Computed values

Task: estimate the HSE result for Pb$_2$ScBiO$_6$ (Fm$\bar{3}$m).
Answer: density 9.008 g/cm³, mean distance to the nearest neighbour 2.232 Å, lattice constant a 8.260 Å and mean distance from the Bi site to its 6 nearest neighbours 2.058 Å

Q: What does HSE give for ScTiRuIn (P4mm)?
A: The volume is 17.8 Å³ per atom.

Task: estimate the M05 result for PbZn$_3$SSe$_3$ (P3m1) (keeping the PbCd$_3$SSe$_3$ lattice).
Answer: calculated smallest direct gap 2.676 eV

Q: What does HSE give for Cs2CaZn2Te4 (C2/m)?
A: The calculated band gap is 2.20 eV.

Task: estimate the r²SCAN result for RuTiTaO$_6$ (P4$_2$nm) (-1.5% (001) biaxial strain).
Answer: lattice constant a 4.652 Å, lattice constant c 9.057 Å, density 7.216 g/cm³, mean distance to the nearest neighbour 1.962 Å, shortest distance from Ta to its first shell of neighbours 1.966 Å and longest distance from Ta to its first shell of neighbours 2.015 Å

Q: What does r2SCAN+rVV10 give for VSn2PtS8 (P2/m) (-3.6% uniaxial strain along [100])?
A: The net magnetic moment is 0.08 μB per atom.

Task: estimate the r²SCAN result for V$_2$Ir$_3$Hg (P4/mmm).
Answer: density of states within about 0.2 eV of the Fermi level 0.912 states/eV per atom

Task: estimate the r²SCAN result for Sr$_2$SnH$_8$ (C2/m) (-1% (001) biaxial strain).
Answer: volume 14.4 Å³ per atom

Task: estimate the r2SCAN+D3(BJ) result for C$_7$H$_6$IN$_3$O$_4$S$_2$ (P1) (remark: doubtful).
Answer: hole mass (harmonic mean over directions) 4.050 m_e

Task: estimate the GGA-PBEsol result for ScAgZnAl (F$\bar{4}$3m).
Answer: volume 16.6 Å³ per atom

Task: estimate the rSCAN result for V$_2$Pd$_3$ (I4/mmm) (remark: doubtful: it includes the strain energy of another functional's geometry).
Answer: formation energy -0.23 eV per atom

Q: What does GGA-PBEsol give for NbMnNi$_2$ (I4/mmm) (ferromagnetic alignment)?
A: The net magnetic moment is 0.55 μB per atom.

Task: estimate the WC result for a sheet of MgCl$_2$ (under an in-plane biaxial strain of +0.5%).
Answer: lowest optical phonon at the zone centre (negative if imaginary) 155.2 cm⁻¹

Task: estimate the MEAM (force field) result for Ni2MnFe (Pmm2).
Answer: transverse speed of sound in a polycrystal 2.847 km/s and elastic Debye temperature 419.7 K

Task: estimate the LDA (VWN) result for InGe$_2$ (I4/mmm).
Answer: density of states within about 0.2 eV of the Fermi level 0.442 states/eV per atom and mean Fermi velocity 11.47 10⁵ m/s

Q: What does vdW-DF give for Lu3PBi2 (P-3m1) (on the lattice of Y3PBi2)?
A: The density of states within about 0.2 eV of the Fermi level is 0.207 states/eV per atom.